Calculated properties

Crystal & System & Method & Remark & Result \\
\hline
an isolated pair of neutral Nb and In atoms & lowest electronic state found, classical scattering by the repulsive part of the potential, Nb striking In at rest, by laboratory energy & scalar-relativistic r²SCAN & not checked against measurements & S$_n$(E = 181 eV) 470 eV Å²; S$_n$(E = 543 eV) 878 eV Å²; S$_n$(E = 1809 eV) 1650 eV Å²; S$_n$(E = 5427 eV) 2670 eV Å² \\
single gas-phase pair of neutral Ni and Zn atoms & stationary Zn atom bombarded by Ni at the stated lab energy, classical treatment, repulsive wall only, lowest state found & scalar-relativistic r²SCAN & not checked against measurements & S$_n$(E = 190 eV) 329 eV Å²; S$_n$(E = 569 eV) 619 eV Å²; S$_n$(E = 1898 eV) 1080 eV Å²; S$_n$(E = 5693 eV) 1670 eV Å² \\
single gas-phase pair of neutral Rb and Sb atoms & stationary Sb atom bombarded by Rb at the stated lab energy, classical treatment, repulsive wall only, lowest state found & scalar-relativistic r²SCAN & not checked against measurements & S$_n$(E = 170 eV) 452 eV Å²; S$_n$(E = 511 eV) 827 eV Å²; S$_n$(E = 1702 eV) 1510 eV Å²; S$_n$(E = 5106 eV) 2380 eV Å² \\
single gas-phase pair of neutral Se and Cs atoms & stationary Se atom bombarded by Cs at the stated lab energy, classical treatment, repulsive wall only, lowest state found & scalar-relativistic r²SCAN & not checked against measurements & S$_n$(E = 268 eV) 684 eV Å²; S$_n$(E = 805 eV) 1250 eV Å²; S$_n$(E = 2683 eV) 2260 eV Å²; S$_n$(E = 8049 eV) 3530 eV Å² \\
single gas-phase pair of neutral Na and Os atoms & stationary Os atom bombarded by Na at the stated lab energy, classical treatment, repulsive wall only, lowest state found & scalar-relativistic r²SCAN & not checked against measurements & S$_n$(E = 112 eV) 78.0 eV Å²; S$_n$(E = 336 eV) 140 eV Å²; S$_n$(E = 1121 eV) 241 eV Å²; S$_n$(E = 3363 eV) 362 eV Å² \\
single gas-phase pair of neutral Ca and Ti atoms & stationary Ti atom bombarded by Ca at the stated lab energy, classical treatment, repulsive wall only, lowest state found & scalar-relativistic r²SCAN & not checked against measurements & S$_n$(E = 184 eV) 305 eV Å²; S$_n$(E = 551 eV) 526 eV Å²; S$_n$(E = 1837 eV) 877 eV Å²; S$_n$(E = 5512 eV) 1210 eV Å² \\
single gas-phase pair of neutral C and K atoms & stationary K atom bombarded by C at the stated lab energy, classical treatment, repulsive wall only, lowest state found & scalar-relativistic r²SCAN & not checked against measurements & S$_n$(E = 131 eV) 96.3 eV Å²; S$_n$(E = 392 eV) 159 eV Å²; S$_n$(E = 1307 eV) 212 eV Å²; S$_n$(E = 3922 eV) 245 eV Å² \\
single gas-phase pair of neutral N and Lu atoms & stationary N atom bombarded by Lu at the stated lab energy, classical treatment, repulsive wall only, lowest state found & scalar-relativistic r²SCAN & not checked against measurements & S$_n$(E = 1349 eV) 480 eV Å²; S$_n$(E = 4047 eV) 899 eV Å²; S$_n$(E = 13491 eV) 1540 eV Å²; S$_n$(E = 40474 eV) 2210 eV Å² \\
single gas-phase pair of neutral K and Hg atoms & stationary K atom bombarded by Hg at the stated lab energy, classical treatment, repulsive wall only, lowest state found & scalar-relativistic r²SCAN & not checked against measurements & S$_n$(E = 613 eV) 780 eV Å²; S$_n$(E = 1839 eV) 1420 eV Å²; S$_n$(E = 6130 eV) 2590 eV Å²; S$_n$(E = 18391 eV) 4040 eV Å² \\
single gas-phase pair of neutral N and Ir atoms & stationary N atom bombarded by Ir at the stated lab energy, classical treatment, repulsive wall only, lowest state found & scalar-relativistic r²SCAN & not checked against measurements & S$_n$(E = 1472 eV) 487 eV Å²; S$_n$(E = 4417 eV) 936 eV Å²; S$_n$(E = 14723 eV) 1640 eV Å²; S$_n$(E = 44169 eV) 2360 eV Å² \\
single gas-phase pair of neutral Mn and Cs atoms & stationary Cs atom bombarded by Mn at the stated lab energy, classical treatment, repulsive wall only, lowest state found & scalar-relativistic r²SCAN & not checked against measurements & S$_n$(E = 141 eV) 264 eV Å²; S$_n$(E = 424 eV) 491 eV Å²; S$_n$(E = 1413 eV) 881 eV Å²; S$_n$(E = 4240 eV) 1390 eV Å² \\
single gas-phase pair of neutral Ca and Ir atoms & stationary Ca atom bombarded by Ir at the stated lab energy, classical treatment, repulsive wall only, lowest state found & scalar-relativistic r²SCAN & not checked against measurements & S$_n$(E = 580 eV) 676 eV Å²; S$_n$(E = 1739 eV) 1320 eV Å²; S$_n$(E = 5796 eV) 2480 eV Å²; S$_n$(E = 17388 eV) 3930 eV Å² \\
single gas-phase pair of neutral Zn and Os atoms & stationary Zn atom bombarded by Os at the stated lab energy, classical treatment, repulsive wall only, lowest state found & scalar-relativistic r²SCAN & not checked against measurements & S$_n$(E = 391 eV) 655 eV Å²; S$_n$(E = 1173 eV) 1260 eV Å²; S$_n$(E = 3910 eV) 2420 eV Å²; S$_n$(E = 11729 eV) 4120 eV Å² \\
an isolated pair of neutral B and F atoms & lowest electronic state found, classical scattering by the repulsive part of the potential, F striking B at rest, by laboratory energy & scalar-relativistic r²SCAN & not checked against measurements & S$_n$(E = 276 eV) 146 eV Å²; S$_n$(E = 827 eV) 236 eV Å²; S$_n$(E = 2757 eV) 278 eV Å²; S$_n$(E = 8272 eV) 271 eV Å² \\
single gas-phase pair of neutral C and Co atoms & stationary Co atom bombarded by C at the stated lab energy, classical treatment, repulsive wall only, lowest state found & scalar-relativistic r²SCAN & not checked against measurements & S$_n$(E = 120 eV) 59.0 eV Å²; S$_n$(E = 361 eV) 107 eV Å²; S$_n$(E = 1204 eV) 168 eV Å²; S$_n$(E = 3611 eV) 208 eV Å² \\
an isolated pair of neutral Be and Nb atoms & lowest electronic state found, classical scattering by the repulsive part of the potential, Be striking Nb at rest, by laboratory energy & scalar-relativistic r²SCAN & not checked against measurements & S$_n$(E = 110 eV) 39.4 eV Å²; S$_n$(E = 329 eV) 63.8 eV Å²; S$_n$(E = 1097 eV) 93.6 eV Å²; S$_n$(E = 3291 eV) 113 eV Å² \\
single gas-phase pair of neutral Li and Ga atoms & stationary Li atom bombarded by Ga at the stated lab energy, classical treatment, repulsive wall only, lowest state found & scalar-relativistic r²SCAN & not checked against measurements & S$_n$(E = 1105 eV) 295 eV Å²; S$_n$(E = 3314 eV) 448 eV Å²; S$_n$(E = 11047 eV) 590 eV Å²; S$_n$(E = 33140 eV) 678 eV Å² \\
single gas-phase pair of neutral N and Cl atoms & stationary N atom bombarded by Cl at the stated lab energy, classical treatment, repulsive wall only, lowest state found & scalar-relativistic r²SCAN & not checked against measurements & S$_n$(E = 353 eV) 288 eV Å²; S$_n$(E = 1059 eV) 491 eV Å²; S$_n$(E = 3531 eV) 665 eV Å²; S$_n$(E = 10593 eV) 781 eV Å² \\
an isolated pair of neutral Si and W atoms & lowest electronic state found, classical scattering by the repulsive part of the potential, W striking Si at rest, by laboratory energy & scalar-relativistic r²SCAN & not checked against measurements & S$_n$(E = 755 eV) 682 eV Å²; S$_n$(E = 2264 eV) 1260 eV Å²; S$_n$(E = 7546 eV) 2170 eV Å²; S$_n$(E = 22638 eV) 3310 eV Å² \\
single gas-phase pair of neutral C and Ca atoms & stationary C atom bombarded by Ca at the stated lab energy, classical treatment, repulsive wall only, lowest state found & scalar-relativistic r²SCAN & not checked against measurements & S$_n$(E = 434 eV) 302 eV Å²; S$_n$(E = 1301 eV) 514 eV Å²; S$_n$(E = 4337 eV) 709 eV Å²; S$_n$(E = 13010 eV) 828 eV Å² \\
single gas-phase pair of neutral H and Os atoms & stationary Os atom bombarded by H at the stated lab energy, classical treatment, repulsive wall only, lowest state found & scalar-relativistic r²SCAN & not checked against measurements & S$_n$(E = 101 eV) 1.24 eV Å²; S$_n$(E = 302 eV) 1.86 eV Å²; S$_n$(E = 1005 eV) 2.42 eV Å²; S$_n$(E = 3016 eV) 2.68 eV Å² \\
single gas-phase pair of neutral Cl and Hg atoms & stationary Hg atom bombarded by Cl at the stated lab energy, classical treatment, repulsive wall only, lowest state found & scalar-relativistic r²SCAN & not checked against measurements & S$_n$(E = 118 eV) 131 eV Å²; S$_n$(E = 353 eV) 244 eV Å²; S$_n$(E = 1177 eV) 445 eV Å²; S$_n$(E = 3530 eV) 684 eV Å² \\
single gas-phase pair of neutral Zn and Ga atoms & stationary Ga atom bombarded by Zn at the stated lab energy, classical treatment, repulsive wall only, lowest state found & scalar-relativistic r²SCAN & not checked against measurements & S$_n$(E = 194 eV) 350 eV Å²; S$_n$(E = 581 eV) 671 eV Å²; S$_n$(E = 1938 eV) 1210 eV Å²; S$_n$(E = 5813 eV) 1830 eV Å² \\
single gas-phase pair of neutral Fe and Ni atoms & stationary Fe atom bombarded by Ni at the stated lab energy, classical treatment, repulsive wall only, lowest state found & scalar-relativistic r²SCAN & not checked against measurements & S$_n$(E = 205 eV) 316 eV Å²; S$_n$(E = 615 eV) 592 eV Å²; S$_n$(E = 2051 eV) 1070 eV Å²; S$_n$(E = 6153 eV) 1720 eV Å² \\
single gas-phase pair of neutral H and V atoms & stationary H atom bombarded by V at the stated lab energy, classical treatment, repulsive wall only, lowest state found & scalar-relativistic r²SCAN & not checked against measurements & S$_n$(E = 5154 eV) 154 eV Å²; S$_n$(E = 15461 eV) 209 eV Å²; S$_n$(E = 51537 eV) 223 eV Å²; S$_n$(E = 154612 eV) 182 eV Å² \\
single gas-phase pair of neutral Cl and Cu atoms & stationary Cu atom bombarded by Cl at the stated lab energy, classical treatment, repulsive wall only, lowest state found & scalar-relativistic r²SCAN & not checked against measurements & S$_n$(E = 156 eV) 213 eV Å²; S$_n$(E = 467 eV) 386 eV Å²; S$_n$(E = 1558 eV) 689 eV Å²; S$_n$(E = 4674 eV) 986 eV Å² \\
single gas-phase pair of neutral Sn and Ta atoms & stationary Sn atom bombarded by Ta at the stated lab energy, classical treatment, repulsive wall only, lowest state found & scalar-relativistic r²SCAN & not checked against measurements & S$_n$(E = 252 eV) 668 eV Å²; S$_n$(E = 757 eV) 1290 eV Å²; S$_n$(E = 2524 eV) 2470 eV Å²; S$_n$(E = 7573 eV) 4180 eV Å² \\
single gas-phase pair of neutral P and Cu atoms & stationary P atom bombarded by Cu at the stated lab energy, classical treatment, repulsive wall only, lowest state found & scalar-relativistic r²SCAN & not checked against measurements & S$_n$(E = 305 eV) 388 eV Å²; S$_n$(E = 915 eV) 710 eV Å²; S$_n$(E = 3052 eV) 1220 eV Å²; S$_n$(E = 9155 eV) 1720 eV Å² \\
an isolated pair of neutral Nb and Tc atoms & lowest electronic state found, classical scattering by the repulsive part of the potential, Nb striking Tc at rest, by laboratory energy & scalar-relativistic r²SCAN & not checked against measurements & S$_n$(E = 195 eV) 421 eV Å²; S$_n$(E = 585 eV) 864 eV Å²; S$_n$(E = 1949 eV) 1690 eV Å²; S$_n$(E = 5847 eV) 2680 eV Å² \\
an isolated pair of neutral S and Br atoms & lowest electronic state found, classical scattering by the repulsive part of the potential, S striking Br at rest, by laboratory energy & scalar-relativistic r²SCAN & not checked against measurements & S$_n$(E = 140 eV) 218 eV Å²; S$_n$(E = 420 eV) 382 eV Å²; S$_n$(E = 1401 eV) 618 eV Å²; S$_n$(E = 4204 eV) 879 eV Å² \\
single gas-phase pair of neutral Ar and Ca atoms & stationary Ar atom bombarded by Ca at the stated lab energy, classical treatment, repulsive wall only, lowest state found & scalar-relativistic r²SCAN & not checked against measurements & S$_n$(E = 200 eV) 373 eV Å²; S$_n$(E = 601 eV) 616 eV Å²; S$_n$(E = 2003 eV) 933 eV Å²; S$_n$(E = 6010 eV) 1220 eV Å² \\
an isolated pair of neutral Co and Ru atoms & lowest electronic state found, classical scattering by the repulsive part of the potential, Co striking Ru at rest, by laboratory energy & scalar-relativistic r²SCAN & not checked against measurements & S$_n$(E = 158 eV) 269 eV Å²; S$_n$(E = 475 eV) 525 eV Å²; S$_n$(E = 1583 eV) 1010 eV Å²; S$_n$(E = 4749 eV) 1640 eV Å² \\